crystal & symmetry & theory & remark & result \\
\hline
InZrLiCa & F4̄3m & MS2 & doubtful: it includes the strain energy of another functional's geometry & enthalpy of formation 0.0 eV per atom \\
Ga₃PdSr & I4mm & HSE06 & - & mean density of states in a window of roughly ±0.2 eV centred on EF 0.329 states/eV per atom \\